a single Cu adatom on Ru(0001) with Sb in a quarter of its top layer by transition-state theory on PBEsol (remark: not checked against measurements; the added element's arrangement is assumed; the prefactor is assumed, and may be tenfold off) => exchange rate per path with a surface atom at 25 °C 4.5e-06 s⁻¹, exchange rate per path with a surface atom at 100 °C 0.017 s⁻¹, exchange rate per path with a surface atom at 250 °C 190 s⁻¹, exchange rate per path with a surface atom at 400 °C 35000 s⁻¹
Ba5Ga5Pb (P-6m2), DFT-r2SCAN optimised crystal structure by hybrid DFT (HSE06) => ρ₀λ product along a (constant mean free path approximation) 34.4 ×10⁻¹⁶ Ω m², product of bulk resistivity and electron mean free path for current along c, with constant mean free path 44.5 ×10⁻¹⁶ Ω m², resistivity × mean free path (constant MFP, based on direction-averaged conductivity) 37.2 ×10⁻¹⁶ Ω m²
cleavage of hydrogen from surface-bound SiH2CH2CHCH2, with SiHCH2CHCH2 and H both staying adsorbed, on CoSi2(111) terminated by silicon by r²SCAN+rVV10//rev-vdW-DF2 (remark: the same calculation in rev-vdW-DF2 missed its lab check) => Ea from the adsorbed reactant 0.31 eV
the reaction NO* → N* + O* on Al-terminated Al3Ti(110) by rev-vdW-DF2 (remark: not checked against measurements) => ΔEr (each adsorbed species calculated separately) -3.49 eV
bare RuAl(110) surface, surface Al atom (bonded to 6 Ru and Al, and to O of the adsorbate; 0.1 Å above the adsorbate-free surface's top heavy atom; one of 2 alike) beside reacted O2 (split into 2 × O (on Al and Ru)), adsorbed at a surface density of 1.00 × 10¹⁴ per cm² by PBEsol ΔSCF on r²SCAN+rVV10 geometries (remark: its lab check passed, but had no case like this; its calibration, in a metal, may not carry over; other products may be lower) => Al 2p3/2 core-level binding energy relative to EF (calibrated against one experimental peak) 72.16 eV
Mo(110)/a-Al2O3/Mo(110) stack with 6.2 extra O atoms per nm², Mo atom (bonded to 2 O at 2.06 to 2.34 Å and 9 Mo at 2.58 to 3.23 Å; in the electrode's outer plane) in a stack by r²SCAN ΔSCF (remark: atoms' shifts narrowly missed their lab check; one small model of the interface; the stack has a lower, rebuilt form) => Mo 3d5/2 core-level binding energy referenced to EF and calibrated against one experimental peak 228.12 eV, Mo 3d BE shift vs. the electrode-interior average 0.05 eV
AlCl3* → AlCl2* + Cl* on Al/Ni-terminated NiAl(110) by harmonic transition-state theory on rev-vdW-DF2 (remark: this method missed its lab check on barriers) => 200 °C forward rate constant, log10(k/s⁻¹) 9.1, 300 °C forward rate constant, log10(k/s⁻¹) 9.7, 400 °C forward rate constant, log10(k/s⁻¹) 10.2, log10 of the reverse rate coefficient in s⁻¹ per surface site at 300 °C, for unit coverages of the reacting species 11.5, common logarithm of the reaction probability per molecule striking the surface from the gas at 300 °C 0.0
a-In–Ga–Zn–O with cation ratio In:Ga:Zn = 2:3:1, Ga atom (neighbours O at 1.84, 1.84, 1.86 and 1.87 Å; nearest metal Ga at 2.91 Å; 2.25 Å from the defect) at an O vacancy (charge +2; the missing O was bonded to 1 In and 2 Ga; nearest metals Ga at 2.2 Å, In at 2.3 Å, Ga at 2.4 Å, Ga at 3.4 Å and Zn at 3.5 Å) by LAK on r²SCAN geometries (remark: such values missed their lab check; a learned potential made the glass) => ⁷¹Ga NMR quadrupolar coupling parameter C_Q 24.7 MHz, η (EFG) 0.42
amorphous indium-gallium oxide (1:5 In:Ga), Ga atom (neighbours O at 1.82, 1.84, 1.85 and 1.85 Å; nearest metal Ga at 3.01 Å; 4.63 Å from the defect) at an O vacancy (charge +1; the missing O was bonded to 1 In and 2 Ga; nearest metals Ga at 1.9 Å, In at 2.2 Å, Ga at 2.4 Å, Ga at 3.4 Å and Ga at 3.7 Å) by HSE06 on r²SCAN geometries (remark: a learned potential made the glass; this form is never the stable one in HSE06) => s-projected atomic spin population (PAW sphere) 0.003 electrons, p-electron spin moment of the atom within its PAW sphere 0.002 electrons, d-projected spin population within the atomic PAW sphere 0.001 electrons
2H-WS2:Ta (P63/mmc, 12.5% W-site substitution, [Ta] = 2.3×10²¹ cm⁻³), bulk layered compound, periodic impurities in the neutral charge state, lattice vectors from r2SCAN+rVV10 before doping, SOC off by TASK on r²SCAN+rVV10 geometries (remark: the same calculation in HSE06 missed its lab check) => plasma effective mass of holes (undoped host, rigid bands, same carrier density) 0.829 m₀, unscreened ħω_p (undoped host, rigid bands, same hole concentration) 1.96 eV
wurtzite AlN co-doped with Mg (16.7% of cation sites) and Ta (8.33% of cation sites), (0001) thin film, +3% epitaxial strain, one Al36Mg8Ta4N48 SQS supercell, lowest unconstrained path found for ferroelectric switching of 48 f.u. by DFT-LDA (remark: not checked against measurements) => energy barrier to polarisation reversal, ΔEb 63.7 meV per formula unit
short-circuited Pt(001)/BaTiO3(001)/Pt(001) capacitor with a tetragonal P4mm film, 17 cation planes thick, ending in TiO2, at -2% biaxial strain, fcc Pt strained to fit the film, abrupt single-domain model, planes counted from the interface that the polarization points away from by r²SCAN+rVV10 (remark: not checked against measurements) => out-of-plane polar off-centering of cations relative to anions in cation plane 13 0.17 Å, out-of-plane polar off-centering of cations relative to anions in cation plane 14 0.15 Å, out-of-plane polar off-centering of cations relative to anions in cation plane 15 0.17 Å, out-of-plane polar off-centering of cations relative to anions in cation plane 16 0.12 Å, out-of-plane polar off-centering of cations relative to anions in cation plane 17 0.20 Å
Ge (germanium) (P63/mmc), prismatic stacking fault (PSF) on the (11-20) plane, fault vector 1/2[1-101], fault spacing 30 Å by TASK on r²SCAN geometries (remark: not checked against measurements) => calculated decrease in band gap 0.059 eV, VBM shift relative to the perfect crystal 0.036 eV, CBM shift relative to the perfect crystal -0.023 eV
clean AlN(11-20), reaction Mg (adatom) + Al (top layer) → Mg (top layer) + Al (adatom) (incorporation of an adatom), 1.07 nm² cell by rev-vdW-DF2//r²SCAN+rVV10 (remark: not checked against measurements) => E_inc (negative = favorable) 0.57 eV
polar o-HfO2 co-doped on the cation sublattice with In (12.5%) and Nb (12.5%), zero pressure, one Hf24In4Nb4O64 SQS by hybrid DFT (HSE06) (remark: not checked against measurements) => mean optical dielectric constant 4.57
Si (silicon), substitutional zinc dopant neighboring a substitutional zinc dopant, charge -1, spin 1/2, about C2h symmetry, nucleus: Zn with 3 Si at 2.33 to 2.38 Å and 1 Zn at 2.87 Å, part of the defect, 2.38 Å from the atom with the most spin, mean of 2 alike by r²SCAN on HSE06 geometries (remark: probably depends on the cell's size) => ⁶⁷Zn quadrupolar coupling constant CQ 59.5 MHz, integrated spin magnetization in the atom's Voronoi volume 0.054 electrons
gas-phase dissociation Fe(dmbd)(CO)2 → Fe(CO)2 + dmbd, dmbd: 2,3-dimethylbutadiene by PBE0-D3(BJ)//ωB97X-D3(BJ) (remark: not checked against measurements; a ground state's spin is unsure) => bond dissociation energy at 0 K 2.06 eV
C on O's site near the interface of amorphous SiO2 on amorphous InGaZnO4 (model 2), 6.6 Å into the amorphous InGaZnO4 from interface 1 by DFT (r2SCAN) (remark: one site in one model; one charge is only metastable; the glass itself may hold the carrier; includes a wider rearrangement of the stack; an unsure charge correction; the same calculation in HSE06 missed its lab check) => thermodynamic charge-state transition energy (+4/-2) measured from the valence band top of amorphous InGaZnO4 1.73 eV
Fe_Hf in free-standing monolayer 1T-HfS2 by dielectric-dependent range-separated hybrid r²SCAN (remark: such values missed their lab check) => (-1/-2) defect level above the top of the valence band 2.43 eV, (-1/-2) defect level below the bottom of the conduction band 0.63 eV, vacuum-referenced (-1/-2) charge transition level -5.07 eV
hexagonal lanthanum oxide (P-3m1), vacant lanthanum site neighboring a vacant oxygen site, charge -1, on the O site with 4 La at 2.37 to 2.45 Å, atom: O with 3 La at 2.28 to 2.33 Å, 2.5 Å from the defect by DFT (r2SCAN) => net Bader charge on O in the ground state -1.33 e, change in O Bader charge relative to the perfect crystal 0.03 e
clean (111) facet of Cu, reaction HfCp(NMe2)3 → C11H22HfN3* + H* (by C-H scission; HfCp(NMe2)3 = (cyclopentadienyl)tris(dimethylamido)hafnium) at a full inhibitor layer of 2,2,6,6-tetramethyl-3,5-heptanedione (enol) (bound by Hthd → C11H19O2* + ½ H2; 1.3 per nm²), A = 1.48 nm², P = 10 Pa by transition-state theory on r²SCAN+rVV10 (remark: not checked against measurements; a product has no bond to the surface, and might desorb; assumes that the H is carried off; the inhibitors move aside, over an unknown barrier; with estimated vibrations) => log10 of the site-normalized net reaction rate in s⁻¹ at 150 °C, with competing channels neglected -3.5, log10 of the site-normalized net reaction rate in s⁻¹ at 250 °C, with competing channels neglected -3.4, log10 of the site-normalized net reaction rate in s⁻¹ at 350 °C, with competing channels neglected -3.2
adsorbed antimony cluster of 3 atoms on graphene, most favorable adsorption geometry found, cluster unreacted with the surface by r²SCAN+rVV10 (remark: this method missed its lab check) => binding energy per atom relative to isolated adatoms (positive = bound) 1.72 eV, detachment energy of one atom to an isolated adatom 2.35 eV, energy released per atom on forming the adsorbed cluster from free gas-phase atoms (positive if exothermic) 1.89 eV
gas-phase dissociative ionization e⁻ + InCl2(SMe) → InCl2 + SMe⁺ + 2 e⁻ by r²SCAN-D4//ωB97X-D3(BJ) (remark: not checked against measurements) => 0 K thermochemical threshold energy 11.73 eV
a-In–Ga–Zn–O with cation ratio In:Ga:Zn = 4:2:3, O atom (bonded to 1 In, 1 Ga and 1 Zn at 1.83 to 2.16 Å), pristine, quenched model 3 by DFT (r2SCAN) (remark: such values missed their lab check; a learned potential made the glass) => ¹⁷O quadrupolar coupling constant C_Q 2.85 MHz, η (EFG) 0.84
low-k organosilicate glass (SiCOH) with a 2:3 CH3:Si ratio (Si27C18O45H54 supercell), one Cl2 molecule, lowest-energy interstitial site of one cell, centre 1.96 Å from the nearest pristine host atom, shortest contact with the host Cl···H 2.74 Å by PBE0-D3(BJ) on r²SCAN+rVV10 geometries (remark: not checked against measurements; the glass is a bond-switching model; for the intact gas, which may also react with the glass) => energy of solution from the gas phase (negative if energetically favourable) -0.24 eV
acid hydrolysis of the Si–Si bond in the silicon cluster model SiH(SiH3)2-SiH3 by H3O⁺ in aqueous solution, 3 additional explicit water molecules, 1 M etchant, direct pathway without adduct formation by r²SCAN-D4/SMD//B3LYP-D4 (remark: this method missed its lab check; the change with temperature is unreliable; probably too high, as the hydronium must stay beside the bond) => log₁₀(k_TST/s⁻¹) per bond (80 °C, [etchant] = 1 M) -15.9, log₁₀(k_TST/s⁻¹) per bond (160 °C, [etchant] = 1 M) -12.4
Si2ON2 (disilicon dinitride oxide) (Cmc21), barium substitutional on silicon by DD-RSH-CAM => 0–0 transition energy for electron capture starting from charge state -1 4.07 eV, reorganization energy for electron capture by the q = -1 defect 1.38 eV, mean phonon energy ħω for electron capture at q = -1 93 meV, classical barrier for nonradiative electron capture in the -1 charge state 1.32 eV, emission peak energy for radiative electron capture in charge state -1 2.69 eV, emission FWHM at 300 K for electron capture in charge state -1 0.87 eV
an isolated pair of neutral Ar and Ba atoms, lowest electronic state found, relative to the separate atoms by scalar-relativistic r²SCAN (remark: not checked against measurements) => pair interaction energy at an interatomic distance of 0.6 Å 997.0 eV, pair interaction energy at an interatomic distance of 0.7 Å 606.0 eV, pair interaction energy at an interatomic distance of 0.8 Å 395.1 eV, pair interaction energy at an interatomic distance of 0.9 Å 269.1 eV, pair interaction energy at an interatomic distance of 1 Å 187.9 eV, pair interaction energy at an interatomic distance of 1.1 Å 131.4 eV
interstitial H in amorphous In-Ga oxide (In:Ga = 1:1), 180-atom sample no. 4, Fermi level at the conduction band minimum, against ½H2 by HSE06 (relaxed in HSE06) (remark: a learned potential made the glass; not checked against measurements; includes a lasting rearrangement of the glass) => defect formation energy at the lowest-energy site (q = -1, OH beside two trapped electrons) -0.65 eV
gas-phase reaction Ga(NMe2)2(OiPr) → Ga(NMe2)(OiPr) + NMe2 by a collision-limit estimate on ωB97M(2)//PBE0-D3(BJ) (remark: not checked against measurements) => log10 of the upper-bound first-order rate constant (s⁻¹) in the high-pressure limit at 200 °C -14.2, log10 of the upper-bound first-order rate constant (s⁻¹) in the high-pressure limit at 300 °C -8.3, log10 of the upper-bound first-order rate constant (s⁻¹) in the high-pressure limit at 400 °C -4.2
InGaZnO4 (amorphous, low density, 5.24 g/cm³), 24 Ga atoms, pristine, quenched model 1 by HSE06 on r²SCAN geometries (remark: such values missed their lab check; a learned potential made the glass) => mean abs(C_Q) of Ga-71 over all sites 16.8 MHz, ⟨abs(C_Q)⟩ of ⁷¹Ga over the 20 sites with 4 Ga–O bonds each 16.9 MHz, ⟨abs(C_Q)⟩ of ⁷¹Ga over the 4 sites with 5 Ga–O bonds each 16.0 MHz
CoSi (cobalt monosilicide) (P213), Si randomly substituted for Co, c = 12.0/100 per lattice site, or 24% relative to Co sites only by DFT (PBEsol) (remark: the lattice partly rebuilt itself on relaxing; a cell changed shape, which a film might not allow; not fully relaxed) => typical nearest-neighbour Co–Co separation 2.64 Å, typical nearest-neighbor distance from Co to Si 2.26 Å, typical nearest-neighbour Si–Si separation 2.47 Å